Simulation summary

PBE0-D3(BJ) gives the gas-phase reaction Ge(NHtBu)4 → Ge(NH2)(NHtBu)3 + Me2C=CH2 a magnitude of the imaginary frequency at the transition state of 1010 cm⁻¹, an internuclear distance of the partially broken C-H bond in the activated complex of 1.699 Å, an internuclear distance of the partially broken N-C bond in the activated complex of 1.566 Å and an interatomic distance between nitrogen and hydrogen in the transition state, for the bond that forms of 1.136 Å.
optB88-vdW//rev-vdW-DF2 gives SiHOC(CH₃)(CHC(CH₃)(O))(a) fragmentation to acac(a) + SiH(a) on (111)-oriented NiSi₂ with a terminating layer of Si (acac: acetylacetonate) (remark: the same calculation in rev-vdW-DF2 missed its lab check) a forward activation barrier from the adsorbed reactant of 1.34 eV.
HSE06 on r2SCAN+rVV10 geometries predicts that layered hexagonal (held flat) GaN with Zn on 25% of the cation sites and Zr on 25% of the cation sites (stress-free, one quasi-random Ga24Zn12Zr12N48 cell) (remark: not checked against measurements) has an energy relative to the wurtzite-type (B4) structure of 190.6 meV per formula unit.
r2SCAN+rVV10//rev-vdW-DF2 predicts that SiHBr_ads → SiH_ads + Br_ads on silicon-terminated TaSi₂(101̄2) (remark: the same calculation in rev-vdW-DF2 missed its lab check; the surface itself rearranges) has a forward activation barrier from the adsorbed reactant of 0.64 eV.
ωB97X-D3(BJ) predicts that gaseous HfCp2(OH)2⁺ (doublet, cation of: bis(cyclopentadienyl)dihydroxohafnium) has a min. Hf-C distance (centre to ligand) of 2.462 Å, a maximum centre-to-ligand Hf–C distance of 2.706 Å, a Hf(center)–O(ligand) distance of 1.916 Å, an angle at Hf between the Cp ring centers of 118 °, a minimum Cp–Hf–O angle of 104 ° and a θ_max(Cp–Hf–O) of 113 °.
B3LYP-D4/C-PCM with no outer waters predicts that [TiF₅(H₂O)]⁻ in aqueous solution (octahedral, spin multiplicity 1) has a maximum harmonic frequency ω_max of 3826 cm⁻¹.
ωB97M-V//ωB97X-D3(BJ) gives the formation of RuH(CH₃)(CO)₄ from Ru(CO)₄ and CH₄ by gas-phase oxidative addition (remark: this method missed its lab check on transition metals' reaction enthalpies) an enthalpy change from reactants to products at 298 K of -36.5 kJ/mol, a ΔG_r at 1 bar and 100 °C of 16.2 kJ/mol, a ΔG_r at 1 bar and 200 °C of 30.4 kJ/mol, a ΔG_r at 1 bar and 300 °C of 44.4 kJ/mol and a ΔG_r at 1 bar and 400 °C of 58.3 kJ/mol.
PBEsol + Boltzmann transport with a constant mean free path gives Sc₅Re₂C₇ [Cmmm, orthorhombic] (DFT-r2SCAN optimised structure, c_0 < a_0 < b_0) (remark: not checked against measurements) a [ρ(B) − ρ(0)]/ρ(0) (orbital, B ⊥ J, mean of three axes, Bλ = 100 T nm) of 1.9 %, a [ρ(B) − ρ(0)]/ρ(0) (orbital, B ⊥ J, mean of three axes, Bλ = 1000 T nm) of 54 %, a relative resistivity change from orbital motion in a longitudinal magnetic field, averaged over three axes at Bℓ = 100 T nm of 0.97 % and a relative resistivity change from orbital motion in a longitudinal magnetic field, averaged over three axes at Bℓ = 1000 T nm of 19 %.
DD-r2SCAN gives Ni on Si's site in 3C-SiC [F-43m] (net spin 2 μB at charge 0 and 3 μB at charge -1) a mass-weighted atomic displacement between the relaxed 0 and -1 charge states of 0.64 amu^½ Å and a ΔR_max between charge states 0 and -1 of 0.04 Å.
RPBE ΔSCF on r2SCAN+rVV10 geometries predicts that a Ge atom (in GeH; bonded to H, and to 3 Ru of the surface) of reacted GeH4 (split into GeH (on Ru) and 3 × H (on Ru)) on bare Ru(0001) (coverage 0.99 per nm²) (remark: not checked against measurements; a 3p hole stands in for the 3d one; other products may be lower) has a ΔE_B(Ge 3d5/2) relative to Ge bound to 4 H in GeH₄(g), with the adsorbate-free work function φ added to the Fermi-referenced E_B of -3.19 eV.
r2SCAN+rVV10 gives the reaction Ni(PEt3)* + 2 Cl* → NiCl2(PEt3)(g) at the added Ni atom (originally bonded to 4 Cl) on NiCl2(10-14) with one added NiCl2 unit (1.44 nm² cell) (remark: not checked against measurements; a structure isn't fully relaxed; another spin state is close in energy) an energy to desorb the etch product of 2.22 eV.
HSE06+rVV10 on r2SCAN+rVV10 geometries gives one Mn atom on suspended single-layer 1H-MoSe₂ with one O substituting for Se on the upper side (remark: the same calculation in r2SCAN+rVV10 missed its lab check) a −ΔE_ads at the most stable site, relative to the free atom of 1.37 eV, an E_TS − E_free atom for penetration through the sheet of 1.56 eV, a ΔE_min (ref. adatom on pristine sheet) of -0.69 eV and an energy at the top of the pass-through path measured from the adatom state on the pristine monolayer of 2.24 eV.
PBE0-D3(BJ)//ωB97X-D3(BJ) predicts that the gas-phase bond fission of C₂F₃I yielding CFICF + F (parent molecule: trifluoroiodoethylene) (remark: not checked against measurements) has a bond dissociation energy at 0 K of 5.28 eV.
ωB97M-V//ωB97X-D3(BJ) predicts that the gas-phase dissociative electron attachment e⁻ + SiH3CH2SiH2Me → SiH2Me + CH2SiH3⁻ (parent molecule: 1,3-disilabutane) (remark: not checked against measurements) has a reaction threshold energy from thermochemistry at 0 K of 2.83 eV.
r2SCAN+rVV10 predicts that polar orthorhombic (Pca21) Hf0.5Zr0.5O2 with Al on 6.25% of the cation sites and compensating vacancies on 1.56% of the O sites ((111) film at -2% biaxial strain, one quasi-random Hf15Zr15Al2O63 cell) (remark: the polar phase is strongly distorted) has an effective coordination number of Al of 4.3, an average bond length of Al of 1.839 Å, an effective coordination number of Hf of 6.4, an average bond length of Hf of 2.113 Å, an effective coordination number of Zr of 6.5 and an average bond length of Zr of 2.130 Å.
RPBE on rescaled r2SCAN geometries (VASP) predicts that Hf on Al's site at the intrinsic stacking fault on (111) in Al [Fm3̄m, cubic] (remark: not checked against measurements; the reference site may not be converged) has an E_seg at the site nearest the fault plane, negative for binding of -0.136 eV.
r2SCAN predicts that LuNiGe3 [Cmmm] (axes c < a < b) has a length of lattice vector a of 4.040 Å, a b-axis lattice constant of 21.348 Å and a cell length c of 4.017 Å.
RPBE//rev-vdW-DF2 predicts that the reaction Ru(tmm)* → Ru* + tmm* on Ru/Si-terminated CsCl-type RuSi(110) (tmm: trimethylenemethane) has a forward activation barrier from the adsorbed reactant of 2.05 eV.
r2SCAN + dilute-defect thermodynamics with r2SCAN vibrations predicts that a Pt-on-Al antisite (Pt_{Al}) in PtAl [P2₁3, cubic] (remark: not checked against measurements) has a log10 of the equilibrium defect site fraction (per lattice site) at 400 °C, on-stoichiometry of -11.3, a lg c_d at thermal equilibrium, 400 °C, +0.2 at.% Al off stoichiometry, c_d per lattice site of -24.7 and a lg c_d at thermal equilibrium, 400 °C, +0.2 at.% Pt off stoichiometry, c_d per lattice site of -2.7.
r2SCAN ΔSCF gives As on O's site in monoclinic ZrO2 [P21/c] (charge +1, on the O site with 3 Zr at 2.05 to 2.16 Å, atom: O with 1 As at 1.97 Å and 3 Zr at 2.13 to 2.35 Å, 2.0 Å from the defect) (remark: such values missed their lab check) a ΔE_B(O 1s) relative to the same site in the perfect lattice of 1.01 eV, an O 1s binding energy minus its site-averaged value in the defect-free lattice of 0.78 eV, an initial-state contribution to the O 1s core-level shift relative to the same site in the perfect crystal of 1.31 eV and a final-state contribution to the O 1s core-level shift relative to the same site in the perfect crystal of -0.30 eV.
RPBE//rev-vdW-DF2 predicts that atomic O adsorbed on Ir(111) precovered with 1.2 (MeCp) per nm² (1.61 nm² cell) (remark: the same calculation in rev-vdW-DF2 missed its lab check on clean surfaces) has an E_f (vs. H₂O(g), H₂(g)) of 0.89 eV.
r2SCAN+rVV10 predicts that a free-standing (001) slab of nonpolar orthorhombic (Pbcn) HfO₂ with 2 cation layers (orientation given in the axes of a 4.9 × 5.7 × 5.2 Å cell, both faces clean) (remark: this method missed its lab check; the film left that phase as it relaxed, and what it became depends on the search) has a (d_1,2 − d_bulk)/d_bulk for cation planes numbered from the surface (mean over both sides of the slab) of 4.9 %.
rev-vdW-DF2 on r2SCAN+rVV10 geometries predicts that the reaction Zn-O + H2O → Zn-OH + H-O of one molecule with one Zn-O bond in amorphous Zn2SiO4 (mean over 3 typical bonds) (remark: the same calculation in r2SCAN+rVV10 missed its lab check on reaction energies; a learned potential made the glass; the search is unsure in glasses with a metal; many such bonds gave no path; at some sites the attacked bond doesn't fully break; at some sites it includes a lasting rearrangement of the glass) has a net reaction energy E_rxn (reference: molecule in vacuum and empty glass matrix, negative values favorable) of 0.51 eV.
ωB97M-V//ωB97X-D3(BJ) gives the gas-phase dissociation SeH(NHMe)⁺ → Se(NHMe)⁺ + H (remark: not checked against measurements) a dissociation energy at 0 K of 2.82 eV.
ωB97M-V/SMD//B3LYP-D4 predicts that the second transition state in the aqueous cleavage of the Si-N bond of SiH2(NH2)-NHSiH3 (a cluster model of hydrogen-rich nitride or polysilazane) by F⁻ (3 further explicit waters, etchant at 1 mol/L, associative path; at this point: H transfer) has a Si-N WBO (bond to leaving group) of 0.73, an IAO partial charge of the central Si of 1.30 e and an IAO charge on the leaving N of -1.17 e.
ωB97M-V//ωB97X-D3(BJ) predicts that the gas-phase dissociative ionization e⁻ + MoMeCl → MoMe + Cl⁺ + 2 e⁻ (remark: not checked against measurements) has a reaction threshold energy from thermochemistry at 0 K of 17.09 eV.
HSE06 predicts that a Si atom (bonded to 3 O at 1.62 to 1.67 Å and 1 Si at 2.35 Å; 1.4 Å from the defect's centre; 3.1 Å into the amorphous SiO2 from the interface) at an O vacancy (charge 0; 4.0 Å into the amorphous SiO2 from the interface) in a stack of SiO2 on Si3N4 (remark: one small model of the interface) has a Si IAO charge (ground state) of 1.36 e.
transition-state theory on r2SCAN+rVV10 predicts that the reaction O-H* + MoOCl4 → O-MoOCl3* + HCl at a full inhibitor layer of (dimethylamino)trimethylsilane (bound by SiMe3(NMe2) + H* → SiC3H9* + C2H7N; 2.8 per nm²), less one molecule per cell, on OH-terminated amorphous SiO₂ (4.1 OH nm⁻²) (surface cell area 1.45 nm², p = 10 Pa) (remark: not checked against measurements; one patch of a glass that a learned potential made; the slab has a lower form; with estimated vibrations) has a log10 of the net rate per site in s⁻¹ at 250 °C, ignoring competing reactions of -3.1, a log10 of the net rate per site in s⁻¹ at 400 °C, ignoring competing reactions of -2.5 and a log10 of the net rate per site in s⁻¹ at 550 °C, ignoring competing reactions of -2.1.
r2SCAN gives a Zn atom (neighbours O at 1.88, 1.94, 2.05 and 2.06 Å; nearest metal Zn at 2.91 Å; 4.56 Å from the defect) at an O vacancy (charge +1; the missing O was bonded to 1 In and 2 Ga; nearest metals Ga at 1.7 Å, In at 2.2 Å, Ga at 2.5 Å, Zn at 3.0 Å and Ga at 3.5 Å) in a-InGaZnO₄ (low density, 5.53 g/cc) (remark: not checked against measurements; a learned potential made the glass; it may ionize in a larger cell; the isotropic part lacks core polarization; this form is never the stable one in HSE06) a Fermi contact term a_iso for ⁶⁷Zn of 23.6 MHz, a principal ⁶⁷Zn hyperfine coupling constant of smallest magnitude of 22.8 MHz, an intermediate-magnitude principal component of the zinc-67 hyperfine interaction of 23.0 MHz and a largest-magnitude ⁶⁷Zn A-tensor principal component of 25.1 MHz.
HSE06-D3(BJ) on r2SCAN+rVV10 geometries gives 5L MoS₂ (AbA BaB AcA CbC BcB) (stacking listed bottom to top, anions in uppercase) (remark: not checked against measurements) a dipole potential step (upper vacuum relative to lower vacuum) of -103.9 mV and an out-of-plane polarization P_2D (positive upward) of -0.920 pC/m.
HSE06 on r2SCAN geometries predicts that an H atom (neighbours In at 1.83 Å (which has 4 O), In at 1.98 Å (5 O); nearest O at 2.64 and 2.66 Å) at an O vacancy holding one H (charge +1; as H on metal; the missing O was bonded to 2 In and 1 Ga; nearest metals Ga at 1.9 Å, In at 2.0 Å, In at 2.1 Å, Ga at 3.4 Å and In at 3.6 Å) in amorphous In-Ga oxide (In:Ga = 2:1) (remark: such values missed their lab check, which had only other elements; a learned potential made the glass) has a ²H NMR quadrupolar coupling parameter C_Q of 0.074 MHz and an electric field gradient asymmetry parameter of 0.11.
HSE06//r2SCAN+rVV10 predicts that fluorinated bixbyite In2O3(111), with 3.4 bridging F per nm², after replacing 1.1 O per nm² by 2 F each (1.78 nm² cell) has an E_VBM − E_vac for the upper half of the slab of -8.08 eV and a lowest unoccupied state in the upper half of the slab, referenced to the vacuum level of -5.24 eV.